DFT results

r2SCAN+rVV10 with HSE06 band edges run on I4/m Ti5Se4(110) on Pn-3m SiC2N4(100) (remark: this method failed a lab check: a barrier's change between two metals on one substrate) finished: electron injection barrier = 2.35 eV, hole injection barrier = 3.21 eV
r2SCAN+rVV10 with HSE06 band edges run on Hf2N2S (01-11) contacted by NbAs (001) (remark: this method failed a lab check: a barrier's change between two metals on one substrate) finished: electron injection barrier = 0.15 eV, hole injection barrier = 1.60 eV
r2SCAN with HSE06 band edges run on WP2/ZnO (0001) interface (remark: this method failed its lab check) finished: electron injection barrier = 0.19 eV, hole injection barrier = 2.30 eV
r2SCAN with HSE06 band edges run on PtSi/CdSe (10-10) interface (remark: this method failed a lab check: a barrier's change between two contacts on one III–V crystal; this method failed a lab check: a barrier's change between two nitrides or other such compounds on Si or Ge) finished: electron injection barrier = 0.26 eV, hole injection barrier = 1.16 eV
r2SCAN with HSE06 band edges run on ScAg4/AlGaN2 (0001) interface (remark: this method failed its lab check) finished: electron injection barrier = 2.16 eV, hole injection barrier = 2.02 eV
r2SCAN+rVV10 with HSE06 band edges run on C2/m TaSb2(001) on Pm-3m SrTiO3(100) (remark: this method failed a lab check: a barrier's change between two metals on one substrate) finished: electron injection barrier = 0.12 eV, hole injection barrier = 3.21 eV
r2SCAN with HSE06 band edges run on WSi2/ZnO (0001) interface (remark: this method failed its lab check) finished: electron injection barrier = -0.30 eV, hole injection barrier = 2.80 eV
r2SCAN with HSE06 band edges run on TaC/AlGaN2 (000-1) interface (remark: this method failed its lab check) finished: electron injection barrier = 1.47 eV, hole injection barrier = 2.72 eV
r2SCAN+rVV10 with HSE06 band edges run on Li2CN2 (101) contacted by ZrSi (010) (remark: this method failed a lab check: a barrier's change between two metals on one substrate) finished: electron injection barrier = 3.18 eV, hole injection barrier = 1.74 eV
r2SCAN+rVV10 with HSE06 band edges run on CaNb2O6 (100) contacted by Cr2AlC (0001) (remark: this method failed a lab check: a barrier's change between two metals on one substrate) finished: electron injection barrier = 4.11 eV, hole injection barrier = 1.18 eV
r2SCAN with HSE06 band edges run on Sc3RuC4/6H-SiC (000-1) interface (remark: this method failed its lab check) finished: electron injection barrier = 0.73 eV, hole injection barrier = 2.18 eV
r2SCAN+rVV10 with HSE06 band edges run on ScVO4 (100) contacted by LiGa (110) (remark: this method failed a lab check: a barrier's change between two metals on one substrate) finished: electron injection barrier = 0.28 eV, hole injection barrier = 3.86 eV